First-principles data

cubic Be<sub>13</sub>Sc (Fm-3c, No. 226)
functional: r2SCAN
net spin moment: 0.00 μB per atom

monoclinic ordered ZnSnSb<sub>1.5</sub>P<sub>0.5</sub> (C2, No. 5)
functional: HSE06
calculated direct gap E<sub>g</sub>^dir: 0.62 eV

orthorhombic SbTeY (102) surface (Pnma, No. 62)
functional: r2SCAN
work function: 4.80 eV

CdSiAsP (I212121)
functional: HSE06, on the structure from r2SCAN+rVV10, of the electrons alone, at long wavelengths
Δn (HSE06): 0.041
refractive index from the HSE06 hybrid functional: 3.115

VSBr (I-4m2)
functional: r2SCAN
enthalpy of formation: -1.20 eV/atom

CdSiSb2 (I-42d)
functional: derived from AMSET without the carriers' screening of phonons (r2SCAN's bands fitted to HSE06's, with spin-orbit coupling), and from the phonons' Boltzmann equation (r2SCAN+rVV10)
ZT_max (p-type, T = 600 K, κ<sub>ph</sub> scaled from 300 K): 0.52

trigonal AsNaTe<sub>2</sub>Zr<sub>2</sub> (P-3m1, No. 164)
functional: r2SCAN, with independent particles
optical constant k of the film at 365 nm: 1.61
thin-film refractive index (n) at λ = 365 nm: 3.16

rhombohedral Ca<sub>2</sub>IP (R-3m, No. 166)
functional: DD-r2SCANH with spin-orbit coupling
calculated band gap E<sub>g</sub>: 2.92 eV

alpha-O<sub>4</sub>SiTh
functional: HSE06, on the structure from r2SCAN, of the electrons alone, at long wavelengths
Δn (HSE06): 0.059
refractive index from the HSE06 hybrid functional: 1.833
expt.: refractive index 1.8 (thorite, at 589 nm)

monoclinic Al<sub>2</sub>Ge<sub>3</sub>Y<sub>2</sub> (C2/m, No. 12)
functional: r2SCAN, from the optical spectrum
intraband plasma frequency: 2.65 eV

Pb2B2O5 (P1)
functional: Boltzmann equation in the hybrid HSE06
coherence fraction κ<sub>C</sub>/κ<sub>L</sub> at room temperature (HSE06, BTE): 23.01 %
κ<sub>L</sub> anisotropy (max/min) at room temperature from the HSE06 phonon BTE: 1.54
HSE06 lattice thermal conductivity along the least conductive direction at room temperature: 0.94 W/m·K
average phonon linewidth-to-frequency ratio at room temperature from the Boltzmann transport equation with HSE06: 2.98 %
mean phonon thermal conductivity at room temperature from Boltzmann transport with the HSE06 hybrid functional: 1.18 W/m·K

tetragonal MoSi<sub>2</sub> (110) surface
functional: r2SCAN+rVV10
surface energy: 2.58 J/m^2